Computed values

## InTaF6 (space group Fm-3m, no. 225)
DFT (r2SCAN) results
Bader partial charge averaged over In sites: 1.01 e
Bader partial charge averaged over Ta sites: 3.29 e
Bader partial charge averaged over F sites: -0.72 e